{"formula": "Cu2BiO4(1 0 1)", "sg": "I41/a, No. 88", "xc": "r²SCAN+U+rVV10", "remark": "may be polar", "surface energy per unit area [J m⁻²]": 1.19}
{"formula": "CaSrKNF2", "sg": "P21/m, No. 11", "xc": "r²SCAN", "mass per unit volume [g/cm3]": 3.44, "decomposition energy (negative if stable) [meV/atom]": 19, "E_coh per atom [eV/atom]": 4.29}
{"formula": "BiAl2Te4", "sg": "P-4n2", "xc": "HSE06", "theoretical bandgap [eV]": 1.34}
{"formula": "Mo6PuS8", "sg": "R-3, No. 148", "xc": "r²SCAN", "site magnetic moment (max.) [Bohr magnetons]": 4.75, "saturation magnetisation μ_0M_s [T]": 0.00, "absolute spin polarisation at the Fermi level [%]": 0.00, "energy gain of the FM state over the most stable alternative spin configuration [meV per magnetic atom]": -96}